First-principles data

According to PBEsol on HSE06 geometries, the complex formed by N replacing O and P replacing Si in zircon-type ZrSiO₄ (q = +1, S = 1/2, approximate Cs symmetry) has a total nitrogen spin population of 0.73 electrons, a total oxygen spin population of 0.27 electrons, a total phosphorus spin population of 0.01 electrons, a total silicon spin population of 0.00 electrons and a total zirconium spin population of -0.01 electrons.
According to r²SCAN on HSE06 geometries, the complex formed by N replacing O and Na replacing Zn in wurtzite zinc(II) oxide (P6₃mc, hexagonal) (Q = +2, S = 1, ~C1) has a total nitrogen spin population of 1.13 electrons, a total sodium spin population of 0.01 electrons, a total oxygen spin population of 0.72 electrons and a total zinc spin population of 0.14 electrons.
According to r²SCAN on HSE06 geometries, N on O's site next to Si on Zr's site in monoclinic ZrO2 (P21/c) (charge +2, spin 1/2, on the O site with 3 Zr at a mean 2.09 Å, about C1 symmetry) has a total nitrogen spin population of 0.73 electrons, a total oxygen spin population of 0.27 electrons, a total silicon spin population of 0.00 electrons and a total zirconium spin population of 0.01 electrons.
According to DD-PBE0 on HSE06 geometries, the complex formed by a Si-on-N antisite and a Si-on-N antisite in beta-silicon nitride (P6₃/m, hexagonal) (q = +1, S = 1/2, 3-fold and 3-fold coordinated N sites with mean Si–N distances of 1.73 and 1.73 Å, approximate C3 symmetry) (remark: this charge is never the stable one) has a total nitrogen spin population of 0.28 electrons and a total silicon spin population of 0.72 electrons.